DFT results

HSE06-D3//r2SCAN+rVV10 gives AsH<sub>3</sub> on α-cristobalite SiO<sub>2</sub>(101) with 2.4 trimethylsiloxy and 2.4 OH groups per nm² (coverage 0.61 per nm², intact) (remark: not checked against measurements; one of several forms of this termination) an E<sub>slab</sub>+ads − E<sub>slab</sub> − E<sub>ads</sub>,free of -0.43 eV.
RPA@PBEsol//r2SCAN+rVV10 gives AlCl₃ adsorbed on Cl-terminated Si(100)-(2×1) with one Cl per dimer atom (adsorbed without dissociation, 0.85/nm²) (remark: not checked against measurements; counts from the monomer, though the vapour can be largely dimers) an E<sub>slab</sub>+ads − E<sub>slab</sub> − E<sub>ads</sub>,free of -0.35 eV.
RPA+rSE@PBEsol//r2SCAN+rVV10 gives pyridine adsorbed on fluorinated monoclinic HfO2(-111), with 18.3 F per nm² (coverage 0.76 per nm², intact) (remark: not checked against measurements; the surface is metastable, as it has a lower form; a bond of the surface opens) an E<sub>slab</sub>+ads − E<sub>slab</sub> − E<sub>ads</sub>,free of -1.43 eV.
HSE06-D3//r2SCAN+rVV10 predicts that butanal adsorbed on hydroxylated α-Al2O3(0001), with 15.3 bridging OH per nm² (coverage 0.73 per nm², intact) (remark: not checked against measurements) has an E<sub>slab</sub>+ads − E<sub>slab</sub> − E<sub>ads</sub>,free of -0.72 eV.
rev-vdW-DF2 gives SiH4 adsorbed on Mo(110) precovered with 8.9 Cl per nm² (1.12 nm² cell) (remark: this method missed its lab check on clean surfaces; an adsorbed state may be short-lived; it may split as it lands) a chemisorption or physisorption energy (negative if bound) of -0.18 eV.
RPA@PBEsol//r2SCAN+rVV10 gives H2S adsorbed on bare hexagonal La2O3(0001) (coverage 0.83 per nm², intact) (remark: not checked against measurements; at best metastable, as a reacted form is lower in r2SCAN+rVV10) an E<sub>slab</sub>+ads − E<sub>slab</sub> − E<sub>ads</sub>,free of -0.30 eV.